DFT results

PBEsol run on InCuNiTi (space group F-43m, #216) finished: DOS near E_F (about ±0.2 eV) = 0.511 states/eV per atom, mean Fermi velocity ⟨v_F⟩ = 3.174 10⁵ m/s, Hill shear modulus = 50.28 GPa, aggregate Young's modulus Y (VRH) = 135.9 GPa, elastic stiffness c11 = 183.7 GPa, elastic stiffness c12 = 136.5 GPa
BLYP run on HfCo2Si2 (space group I4/mmm, #139), (100) plane strained biaxially by +3% finished: DOS near E_F (about ±0.2 eV) = 0.572 states/eV per atom, E(ε) − E(0) = 21.59 meV atom⁻¹, mean in-plane normal stress in the tension-positive convention = 7.968 GPa
PBEsol run on EuAs2O4I (space group P4/mmm, #123) finished: DOS near E_F (about ±0.2 eV) = 0.736 states/eV per atom, near-E_F spin polarization = 86.84 %, highest spin magnetic moment among all atomic sites = 6.136 μ_B
SCAN run on TaTiSi (space group P4/nmm, #129) finished: DOS near E_F (about ±0.2 eV) = 0.533 states/eV per atom
HSE12s run on Zr6C2O (space group P-31m, #162) finished: DOS near E_F (about ±0.2 eV) = 0.755 states/eV per atom
BEEF-vdW run on Cu4CaAs2 (space group R-3m, #166), [0001], [1-100] shear strain component = +2.25% finished: DOS near E_F (about ±0.2 eV) = 0.175 states/eV per atom, E(ε) − E(0) = 0.447 meV atom⁻¹, stress in shear = 0.404 GPa
BLYP run on Al4N2PSb (space group Pm), +1% uniaxial strain along [001] finished: DOS near E_F (about ±0.2 eV) = 0.119 states/eV per atom, E(ε) − E(0) = 0.560 meV atom⁻¹, applied uniaxial stress (σ > 0 for tension) = 1.157 GPa
r2SCAN run on Cu3Sn (space group Pm-3m) finished: DOS near E_F (about ±0.2 eV) = 0.270 states/eV per atom, mean Fermi velocity ⟨v_F⟩ = 11.34 10⁵ m/s, unscreened plasma energy averaged over polarisation directions = 8.334 eV, orientation-averaged ρλ product = 8.418 10⁻¹⁶ Ω m²
WC run on RuV2Ti (space group F-43m, #216) finished: DOS near E_F (about ±0.2 eV) = 1.151 states/eV per atom, mean Fermi velocity ⟨v_F⟩ = 3.746 10⁵ m/s
LDA run on ZnCaAsN (space group P4/nmm, #129), keeping the CaNiAsN lattice finished: DOS near E_F (about ±0.2 eV) = 0.240 states/eV per atom
r²SCAN+rVV10 run on MnHf4 (space group I4/m, #87) finished: DOS near E_F (about ±0.2 eV) = 0.841 states/eV per atom
SCAN run on CdInBiSe (space group R3m) finished: DOS near E_F (about ±0.2 eV) = 0.057 states/eV per atom
PBEsol run on ZnSr2 (space group I4/mcm, #140) finished: DOS near E_F (about ±0.2 eV) = 1.047 states/eV per atom, Hill shear modulus = 8.63 GPa, aggregate Young's modulus Y (VRH) = 22.67 GPa, elastic stiffness c11 = 33.52 GPa, elastic stiffness c12 = 15.42 GPa, elastic stiffness c13 = 12.34 GPa
HSE06 run on Ni6FeSb (space group Cmmm) finished: DOS near E_F (about ±0.2 eV) = 0.224 states/eV per atom, near-E_F spin polarization = -11.03 %, highest spin magnetic moment among all atomic sites = 3.560 μ_B
WC run on Ga2PdY (space group R-3m, #166) finished: DOS near E_F (about ±0.2 eV) = 0.445 states/eV per atom, mean Fermi velocity ⟨v_F⟩ = 5.613 10⁵ m/s
HSE06 run on MoSnTe4 (space group P-6m2, #187), keeping the TiMoTe4 lattice finished: DOS near E_F (about ±0.2 eV) = 0.324 states/eV per atom
PBEsol run on MnIr2Al (space group Fm-3m), on the lattice of MnCo2Al finished: DOS near E_F (about ±0.2 eV) = 0.535 states/eV per atom, mean Fermi velocity ⟨v_F⟩ = 2.709 10⁵ m/s, near-E_F spin polarization = 82.37 %, highest spin magnetic moment among all atomic sites = 3.041 μ_B
HISS+SOC run on PtAl3Mo2W2 (space group Cmm2, #35) finished: DOS near E_F (about ±0.2 eV) = 0.370 states/eV per atom
BEEF-vdW run on Pt3Ru5 (space group Amm2, #38) finished: DOS near E_F (about ±0.2 eV) = 1.426 states/eV per atom
PBEsol run on La2CuC (space group Immm), on the lattice of La2RuC finished: DOS near E_F (about ±0.2 eV) = 0.840 states/eV per atom, mean Fermi velocity ⟨v_F⟩ = 3.045 10⁵ m/s, unscreened plasma energy averaged over polarisation directions = 3.258 eV, orientation-averaged ρλ product = 18.19 10⁻¹⁶ Ω m²
PBEsol run on Rb (space group Im-3m) finished: DOS near E_F (about ±0.2 eV) = 0.891 states/eV per atom, mean Fermi velocity ⟨v_F⟩ = 7.336 10⁵ m/s, Hill shear modulus = 0.94 GPa, aggregate Young's modulus Y (VRH) = 2.57 GPa, elastic stiffness c11 = 3.36 GPa, elastic stiffness c12 = 2.82 GPa [lab value: shear modulus = 0.91 GPa (bcc, 298 K), Young's modulus = 2.4 GPa (bcc, 298 K), C11 = 2.96 GPa (cubic, single crystal, 170 K), C12 = 2.5 GPa (cubic, single crystal, 170 K)]
LDA (VWN) run on vanadium tetraphosphide (VP4) (space group C2/c, #15) finished: DOS near E_F (about ±0.2 eV) = 0.476 states/eV per atom
PBEsol run on GaInCu2Se2O2 (space group Fmm2, #42) finished: DOS near E_F (about ±0.2 eV) = 0.282 states/eV per atom
r2SCAN run on SnSTe (space group C2/m) finished: DOS near E_F (about ±0.2 eV) = 0.160 states/eV per atom